Simulation summary

β-trisilicon tetranitride (P63/m), O–P defect pair (ON–PSi), charge +1, spin 1/2, on the N site with 3 Si at a mean 1.73 Å, about Cs symmetry, nucleus: N with 1 P at 1.65 Å and 2 Si at 1.78 Å, 1.65 Å from the atom with the most spin; r2SCAN on HSE06 geometries (remark: this charge is never the stable one); ¹⁴N nuclear quadrupole coupling constant -2.32 MHz; local spin population from Voronoi analysis 0.133 electrons